Within DFT (LDA), monoclinic Cl4 Cr1 I2 V1 (space group C2/m, No. 12) (remark: not the ground state) is found to have a net moment of 0.5 μB/atom.
A free-standing 2D crystal of trigonal Pt1 S1 Se1 (space group P-3m1, No. 164) (1-layer) was studied in r2SCAN+D3(BJ) (remark: doubtful), where its electron affinity equals 4.9 eV.
Within HSEsol, the (110) facet of triclinic Hg1 S2 Sn1 (space group P-1, No. 2) (9.2 Å thick film) (remark: doubtful) is found to have a work function of 4.9 eV.
The (001) facet of orthorhombic Au1 Ba1 Mg2 (space group Cmcm, No. 63) (16.8 Å thick film) was studied in DFT-PBEsol, where its surface energy equals 0.7 J/m2.
cubic Fe1 Ga1 Rh1 Zr1 (space group F-43m, No. 216) was studied in DFT-PBEsol, where its density of states within about 0.2 eV of the Fermi level equals 0.159 states/eV per atom, its mean Fermi velocity equals 2.894 10⁵ m/s, its shear modulus (Hill average) equals 90.73 GPa, its Young's modulus (Hill average) equals 236.2 GPa, its elastic constant C11 equals 313.4 GPa and its elastic constant C12 equals 141.3 GPa.
The (100) surface of BaLaNO (space group Pca21) (11.1 Å film) was studied in r2SCAN+rVV10, where its ionization energy equals 2.1 eV.
Within DD-RSH-CAM, open-framework Si (Si24) (space group Cmcm) is found to have a calculated widest gap near the Fermi level of 0.937 eV and a calculated gap between filled and empty levels of 0.937 eV. In experiments on it, the band gap is 1.3 eV (open-framework Si24, quasidirect).
Within DFT-PBEsol, a neutral Ga vacancy in GaAsS3Se (space group P1) (36-atom cell, from the pure elements) is found to have a defect formation energy of 2.7 eV.